Simulation summary

r2SCAN predicts that Co4 Fe1 Ga1 (space group C2/m) has a maximum on-site magnetic moment of 3.01 μ_B, a saturation magnetic polarisation J$_s$ of 1.67 T, an absolute spin polarisation at the Fermi level of 57 % and an energy of the lowest non-ferromagnetic order relative to the ferromagnetic state of 52 meV per magnetic atom.
r2SCAN predicts that tau1-Fe$_3$Al$_3$Si$_2$ has an elastic shear modulus of 94 GPa and a Young's modulus (Y) of 233 GPa.
HSE06 predicts that CuGa2AsSe2 (space group I-4m2) has a computed VBM–CBM gap of 0.89 eV.
r²SCAN with spin-orbit coupling predicts that Ag1 Al1 Te2 (space group I$\bar{4}$2d) has a ΔE$_{valley}$ (VBM, r2SCAN) of 0.000 meV.